Computed values

Crystal  System  Method  Remark  log10[k(250 °C)/s⁻¹] for the adsorbed precursor state reacting
clean (111) surface of copper  reaction [C4H9S]* + HfCp(NMe2)3 → NMe2* + [C4H9S]Hf(C5H5)(NMe2)2 (HfCp(NMe2)3 = (cyclopentadienyl)tris(dimethylamido)hafnium) at a full inhibitor layer of butanethiol (bound by BuSH → C4H9S* + ½ H2; 6.1 per nm²), 1.48 nm² surface unit cell, gas-phase pressure of 10 Pa  transition-state theory on optB88-vdW//r²SCAN+rVV10  not checked against measurements; a structure isn't fully relaxed; a surface atom is drawn up, over an unknown barrier; an inhibitor lifts off the surface, over an unknown barrier; from a constrained structure, not a true saddle; with estimated vibrations  -15.7
amorphous SiO2 surface with an OH density of 4.1 nm⁻²  reaction [C2H3O2]* + Hf(OiPr)4 → OiPr* + [C2H3O2]Hf(OiPr)3 (Hf(OiPr)4 = tetraisopropoxohafnium) at a full inhibitor layer of acetic acid (bound by AcOH + OH* → C2H3O2* + H2O; 3.4 per nm²), 1.45 nm² surface unit cell, gas-phase pressure of 10 Pa  transition-state theory on ωB97M-V//r²SCAN+rVV10  not checked against measurements; an unconfirmed saddle; one patch of a glass that a learned potential made; the slab has a lower form; with estimated vibrations  5.5
amorphous Si3N4 with 4.3 NH2 and 4.3 NH per 100 Å² of surface  reaction N-H* + HfCp(NMe2)3 → N-Hf(C5H5)(NMe2)2* + HNMe2 (HfCp(NMe2)3 = (cyclopentadienyl)tris(dimethylamido)hafnium) at a full inhibitor layer of benzenethiol (bound by PhSH + NH2* → C6H5S* + NH3; 3.4 per nm²), 1.16 nm² surface unit cell, gas-phase pressure of 10 Pa  transition-state theory on optB88-vdW//r²SCAN+rVV10  not checked against measurements; from a constrained structure, not a true saddle; its edge-sharing tetrahedra may be unusually reactive; one patch of a glass that a learned potential made; the slab has a lower form; with estimated vibrations  -59.0
bare Ru(0001)  reaction [C4H9S]* + Ti(NMe2)4 → NMe2* + [C4H9S]Ti(NMe2)3 (Ti(NMe2)4 = tetrakis(dimethylamido)titanium) at a full inhibitor layer of butanethiol (bound by BuSH → C4H9S* + ½ H2; 5.7 per nm²), 1.57 nm² cell, gas at 10 Pa  transition-state theory on rev-vdW-DF2//r²SCAN+rVV10  not checked against measurements; a structure isn't fully relaxed; a surface atom is drawn up, over an unknown barrier; an inhibitor lifts off the surface, over an unknown barrier; from a constrained structure, not a true saddle; its electronic state is in doubt; with estimated vibrations  -58.9